DFT results

We ran DFT-r2SCAN on I3La5O18Sr2Th5 (space group Cmcm) and found that its net moment is 0.00 μB/atom. When MgNiO2 (space group Pm) is calculated with r2SCAN+U, the net moment is 0.00 μB/atom. We ran r2SCAN+rVV10 on Ba2Ge5N8 (space group Pmn2_1) and found that its net moment is 0.00 μB/atom. When B2HoOs3 (space group P6/mmm) is calculated with DFT-r2SCAN (remark: 4f moments left out), the net moment is 0.00 μB/atom. We ran DFT-r2SCAN on N4ScZr4 (space group I4/m) and found that its net moment is 0.00 μB/atom. We ran DFT-r2SCAN on InLaN2 (space group Pnma) and found that its net moment is 0.00 μB/atom. When Al8F25 (space group P-42m) is calculated with DFT-r2SCAN, the net moment is 0.00 μB/atom. When Al8O28SiV7 (space group P1) is calculated with DFT-HSE06 (remark: the magnetic order is undecided), the net moment is 0.16 μB/atom. When Mg4NiO48P16V3 (space group P-1) is calculated with r2SCAN+U (remark: the magnetic order is undecided), the net moment is 0.07 μB/atom. We ran DFT-r2SCAN on ThMn12-type Fe12Y and found that its net moment is 2.34 μB/atom. We ran r2SCAN+rVV10 on Cl3GeTl (space group Pna2_1) and found that its net moment is 0.00 μB/atom. We ran DFT-r2SCAN on LaAlWO6 (space group P-31c) and found that its net moment is 0.00 μB/atom. We ran DFT-r2SCAN on zinc tetracyanonickelate (space group P4_2/mcm) and found that its net moment is 0.00 μB/atom. We ran r2SCAN+rVV10 on Sb3TeSe3 (space group I-43m) and found that its net moment is 0.00 μB/atom. We ran DFT-r2SCAN on Ti2CuAuSi2 (space group Pmc21) and found that its net moment is 0.00 μB/atom. When LaNiZn (space group Pnma) is calculated with DFT-r2SCAN, the net moment is 0.00 μB/atom. When In2O5Si (space group P-1) is calculated with DFT-r2SCAN, the net moment is 0.00 μB/atom. We ran DFT-r2SCAN on C5HfMo3Sc (space group P6_3mc) and found that its net moment is 0.00 μB/atom. When BaFLiTe (space group P4/nmm) is calculated with DFT-HSE06, the net moment is 0.00 μB/atom. We ran HSE06+D3 on LiCu3I4 (space group Pnma) and found that its net moment is 0.00 μB/atom. When O17Re4Zn3 (space group P-3m1) is calculated with DFT-r2SCAN, the net moment is 0.00 μB/atom. We ran DFT-PBEsol on Au9Ga24La4 (space group C2/m) and found that its net moment is 0.00 μB/atom. We ran DFT-r2SCAN on Al4B2O9 (space group Cmc2_1) and found that its net moment is 0.00 μB/atom. We ran r2SCAN+U+rVV10 on GeMoO24P6Ti2 (space group R3) and found that its net moment is 0.00 μB/atom.